We ran r2SCAN on the magnesium cyanamide (110) surface [I4̄2d, tetragonal] (thickness t = 6.3 Å) and found that its ionization energy is 6.73 eV.
When the point defect Sn_Tl in AgF₆Na₂Tl [R3, rhombohedral] (1 of 4 replaced) is calculated with mBEEF (remark: doubtful: it includes the strain energy of another functional's geometry), the ΔE_sub is -2.57 eV.